First-principles data

CaCoRuSi<sub>2</sub> (I-4m2); r2SCAN; cell volume per atom 15.9 Å³ per atom
Hf4N5 (I4/m); r2SCAN; average partial charge on hafnium by Bader partitioning 2.29 e; average partial charge on nitrogen by Bader partitioning -1.83 e
La<sub>4</sub>C<sub>2</sub>Cl<sub>5</sub> (Immm); r²SCAN+rVV10; E<sub>form</sub> -2.03 eV per atom
Y<sub>2</sub>Rh<sub>3</sub>Zn (R-3m); r2SCAN; E<sub>form</sub> -0.77 eV per atom